Simulation summary

At the PBEsol ΔSCF on r2SCAN+rVV10 geometries level, a surface Ni atom (bonded to 4 Si, and to C of the adsorbate; level with the adsorbate-free surface's top heavy atom) beside reacted acetic acid (split into C2H3O (on Ni and Si) and OH (on Si)) on bare NiSi (010) substrate (Pnma axes, b < a, c) (0.89 nm⁻² coverage) (remark: its lab check passed, but had no case like this; the thin slab distorts; the surface is metastable, as it has a lower form; other products may be lower) shows a Ni 2p3/2 binding energy shift relative to the substrate peak of -0.75 eV.